fcc Al Σ3(111)[1-10] symmetrical tilt grain boundary with F solute (Γ = 1/0.83 atoms/nm²) was studied in PBEsol (remark: the same calculation in r2SCAN missed its lab check), where its segregation energy from its most stable form, off the lattice sites beside an empty Al site, in bulk Al (negative if bound) (most stable site) equals -0.04 eV.
the reaction MoCp2* → Mo(Cp)* + (Cp)* on Mo/Si-terminated tetragonal MoSi2(110) was studied in rev-vdW-DF2 (remark: this method puts whole depositions too far uphill), where its ΔrE for separately adsorbed species equals 0.05 eV.
Ga on As's site next to Ga on As's site in zinc-blende GaAs in F-43m (charge 0, spin 1, about Cs symmetry, nucleus: As with 4 Ga at 2.45 to 2.47 Å, 3.91 Å from the atom with the most spin) was studied in r2SCAN on HSE06 geometries (remark: the ground state is unsure), where its ⁷⁵As nuclear quadrupole coupling constant equals 17.7 MHz and its N↑ − N↓ in the atom's Voronoi cell equals 0.114 electrons.
A C atom (bonded to 3 H and O) of intact adsorbed MeOH on hydroxylated (-111) surface of monoclinic HfO2 (2.3 terminal OH/nm², 2.3 bridging OH/nm², 2.3 H2O/nm²) (surface concentration Γ = 0.76 nm⁻²) was studied in r2SCAN ΔSCF on r2SCAN+rVV10 geometries (remark: not checked against measurements), where its C 1s ΔBE vs. C bonded to 3 H and O in MeOH gas equals -0.49 eV, its initial-state part of the C 1s shift (relative to C bonded to 3 H and O in gaseous MeOH) equals 0.91 eV and its final-state (screening) part of the C 1s shift (relative to C bonded to 3 H and O in gaseous MeOH) equals -1.40 eV.
Within r2SCAN molecular dynamics, the recoil ejection of Si(NH2) from the surface of rearranged amorphous Si3N4 with NH2 and NH groups (outward normal recoil of the entire Si(NH2) group, E = 15.18 eV (3 Si-N bonds to the substrate, Si depth 2.25 Å from the topmost atom), 1.16 nm² lateral cell, 0 K, 1 trajectory, ejected fragment = kicked atoms + ligands carried along − any that split off) (remark: a learned potential made the glass) is found to have a retarding force on the leaving fragment at 132.42 fs of 3.51 eV/Å and a retarding force on the leaving fragment at 186.79 fs of 0.66 eV/Å.
Within ωB97X-D3(BJ), the TS of the protolysis PtF6(g) + (CH3)2NNH2(g) → Pt(CH3N(CH3)NH)F5(g) + HF(g) (2-step reaction in the singlet state, step 2) is found to have a H-F internuclear distance for the bond formed in going from reactants to products of 1.01 angstrom and a MBO(H–F) for the bond formed during the reaction of 0.73.
Ni_ad on free-standing ML 2H-WSe2 at 4% tensile biaxial strain was studied in r2SCAN+rVV10, where its equilibrium charge state at midgap equals 0.00 e.
subsurface interstitial C under the N-terminated ε-TaN(10-11) surface (C in its lowest-energy position at depths up to 2.15 Å, 1.2 atoms nm⁻²) was studied in r2SCAN+rVV10 on rescaled rev-vdW-DF2 geometries (remark: the same calculation in rev-vdW-DF2 missed its lab check on pure metals; a host atom moved far off its site; metastable, as a structure with a displaced host atom lies lower), where its carbon absorption energy from CH4 gas with release of 2 H2 to the gas phase (positive = endothermic) equals 2.62 eV and its ΔE relative to on-surface C equals 0.72 eV.
Within r2SCAN+rVV10 on rev-vdW-DF2 geometries, an ordered monolayer of the silanetriol C11H24O3Si (O-H* + R-Si(OH)3 → O-Si(OH)2R* + H2O, R = undec-10-enyl) on 4H-SiC(0001) with one OH on every top-layer Si atom (coverage 4.07 molecules nm⁻², 1 per surface cell) (remark: this kind of calculation missed its lab check; on the hexagonally stacked one of this polytype's two terraces; such changes were mostly too negative; the silanes aren't cross-linked; the uncoated slab has two close forms, which differ in work function) is found to have a surface-dipole contribution to the work function change on coating (vacuum-level step, no band bending) of 1.28 eV.
N on O's site next to N on O's site in rhombohedral LaAlO3 in R-3c (in its lowest form at each charge) was studied in r2SCAN (remark: rough, as the host's stress is far from linear; depends on the cell's size; not checked against measurements), where its defect relaxation volume in charge state +4 at EF = E_VBM equals 19.3 Å3, its relaxation volume ΔV_rel of the +4 charge state, Fermi energy at the conduction band edge equals 15.5 Å3, its dΔE_f/dε for (001) in-plane biaxial strain (positive in tension), q = +4, εF = 0 at the VBM equals -310 meV/%, its strain derivative of the defect formation energy for uniaxial stress along [100] (tensile strain positive), charge state +4, EF at the VBM, minimum over defect orientations equals -102 meV/% and its strain coefficient of the formation energy (tension positive) for uniaxial loading along [100] with free lateral relaxation, most positive over orientations, charge +4, Fermi level at EV equals -43 meV/%.
Within PBEsol, a single zirconium adatom on a bare InP(110) surface (remark: the same calculation in r2SCAN+rVV10 missed its lab check on metal adatoms; the adatom is metastable, as it's lower once it enters or rearranges the surface; it lies within the top layers, so is no ordinary adatom) is found to have an adsorption energy relative to the free atom (negative = bound) of -5.535 eV.
Within r2SCAN, an extra Co atom in amorphous As2Se3 (charge +3, mean over cells' lowest sites) (remark: this method missed its lab check; a learned potential made the glass; charge or spin leaves the guest in some cells; the guest binds to a flaw of the glass in some cells) is found to have a dNN of Co of 2.35 angstrom.
The point defect Ni_{Mg} in rock salt magnesia (lowest-energy configuration for each charge state) was studied in r2SCAN (remark: the supercell may bias an open shell's anisotropy; not checked against measurements), where its isotropic elastic dipole in charge state 0 (positive for lattice expansion) equals -0.7 eV.
Within rev-vdW-DF2, CH2CHCHC* → CHCHCHC* + H* on the Al-terminated Ni2Al3(10-11) surface (remark: this method missed its lab check) is found to have an ETS − EIS, with the adsorbed reactant as initial state of 0.89 eV.
Within HSE06 on r2SCAN+rVV10 geometries, tetragonal P42/nmc HfO2 with Y substituting 6.25% of the cation sites and charge-compensating vacancies on 1.56% of the O sites (polar-phase (111) in-plane lattice, ε∥ = +3%, this phase in its lowest-energy epitaxial orientation, single quasirandom Hf30Y2O63 supercell) (remark: the same calculation in r2SCAN+rVV10 missed its lab check; the tetragonal cell is distorted, and is tetragonal only on average) is found to have an energy referenced to the polar Pca21 film of -2.2 meV per formula unit.
Interstitial O (charge 0; 1.0 Å into the amorphous HfO2 from the interface; nearest its centre are O at 0.0 Å, O at 1.4 Å and Zn at 2.1 Å) in a stack of amorphous HfO2 on amorphous In3GaZn2O8 was studied in PBEsol on HSE06 geometries (remark: atoms' shifts narrowly missed their lab check; one small model of the interface), where its defect-induced Hf 4f core-level binding-energy shift without final-state effects, for an individual atom 3.4 Å from the defect centre equals -0.09 eV, its defect-induced O 1s core-level binding-energy shift without final-state effects, for an individual atom 3.5 Å from the defect centre equals 0.12 eV, its defect-induced In 3d core-level binding-energy shift without final-state effects, for an individual atom 3.5 Å from the defect centre equals -0.04 eV and its defect-induced O 1s core-level binding-energy shift without final-state effects, for an individual atom 3.6 Å from the defect centre equals 0.01 eV.
a shorted FeCAP made of (001)-oriented Pca21 Hf0.5Zr0.5O2 and Cu(111) electrodes (8 cation planes thick, ordered alloy, fcc Cu strained to fit the film, abrupt single-domain model, polarization counted from cubic fluorite, polarized from bottom to top, with one O moved from the film's outermost layer into the electrode at the bottom interface, one per 79 Å², neutral cell, planes counted from the interface that the polarization points away from) was studied in r2SCAN+rVV10 (remark: not checked against measurements; the moved atom left the layer that it was put in), where its mean cation Bader charge q_Bader in cation plane 7 equals 2.67 e and its mean cation Bader charge q_Bader in cation plane 8 equals 2.49 e.
the reaction CHOH* → CH* + OH* on Ir(100) was studied in rev-vdW-DF2 (remark: this method missed its lab check), where its ETS − EIS, with the adsorbed reactant as initial state equals 0.45 eV.
Within PBEsol, layered hexagonal (held flat) GaN with Mg on 8.33% of the cation sites and Sn on 8.33% of the cation sites (stress-free, one quasi-random Ga40Mg4Sn4N48 cell) (remark: not checked against measurements) is found to have a relative energy with respect to the wurtzite phase of 383.9 meV per formula unit.
Within PBE0-D3(BJ)//ωB97X-D3(BJ), the gas-phase reaction Mo(MeCp)(CO)(NO) + Si(OH)3(Si(OH)3) → Mo(Si(OH)3)2(MeCp)(CO)(NO) (second reactant: a molecular model of an oxygen vacancy, which is an Si-Si bond; surface modeled: silica) (remark: not checked against measurements) is found to have an enthalpy change of the reaction at 298 K of -206.6 kJ/mol.
An In atom (bonded to 5 O; 3.06 Å from the defect) at interstitial H (charge -1; as a hydroxyl; nearest metals Ga at 2.4 Å, In at 2.7 Å, In at 2.7 Å, In at 2.9 Å and In at 3.1 Å) in a-In–Ga–Zn–O with cation ratio In:Ga:Zn = 4:1:1 was studied in r2SCAN (remark: not checked against measurements; a learned potential made the glass; metals trap two of the electrons, and in HSE06 such forms are almost never as stable as charge +1; includes a lasting rearrangement of the glass; without the cell's charged background, about 0.2 eV higher per unit of positive charge; with the core hole its sign may differ), where its initial-state In 1s core-level shift (CLS) from the mean In binding energy in the defect-free film equals 0.48 eV and its initial-state In 1s core-level shift (CLS) from the same atom's binding energy in the pristine structure equals 0.23 eV.
Within harmonic transition-state theory on RPBE//rev-vdW-DF2, the reaction NH* → H* + N* on Al/Co-terminated CoAl(110) precovered with 14.3 Al per nm² (in-plane cell area 0.91 nm²) (remark: the surface itself rearranges) is found to have a base-10 logarithm of the per-site reverse rate constant in s⁻¹ at 300 °C and unit coverages of -2.6.
Within r2SCAN on r2SCAN+rVV10 geometries, a Hf atom (bonded to 4 N, and to 2 O of the surface) of intact adsorbed Hf(NEtMe)4 on 0.5 ML O(3-fold hollow)/Mo(110)-(2×1) (surface concentration Γ = 0.55 nm⁻²) (remark: at best metastable, as a reacted form is lower) is found to have an atoms-in-molecules (AIM) charge on Hf in the ground state of 2.44 e, a Bader charge on Hf in the core-hole state, including the charge of the hole of 2.40 e and a number of electrons gained by the adsorbate on core-hole formation from Bader analysis, which overestimates the charge transfer of 0.69.
Within PBEsol, the I adatom on the (111) surface of copper in Fm-3m, #225 (hcp-bound I at the A step (2 Cu_edge, 1 Cu_terrace), unreconstructed (557) vicinal with 12.4 Å wide terraces, step coverage 1 I per 7.6 Å) (remark: converged only to about 0.04 eV) is found to have a work function change relative to the clean surface of -0.03 eV.